{"compound": "Pb3HgSn2S6", "space_group": "C2/m", "method": "PBEsol", "E_f [eV atom⁻¹]": -0.44}